First-principles data

1. Na4SnS4 (P-42_1c): r²SCAN volumetric mass density 2.64 g cm⁻³, E_hull (compound itself excluded from the hull) -32 meV atom⁻¹, atomisation energy per atom 3.30 eV atom⁻¹ [measured: density 2.637 g/cm³ (tetragonal, calculated from the measured cell, X-ray)]
2. Ba3Si2B6O16 (P-1): G₀W₀@r2SCAN calculated direct–fundamental quasiparticle gap difference (G₀W₀, electron–hole interaction neglected) 0.09 eV
3. Ba(OH)2·H2O (Pmc2_1): HSE calculated direct band gap 6.21 eV
4. Rb3Au3PbSb (R3m): GGA-PBE mean atomic volume 36.6 A^3/atom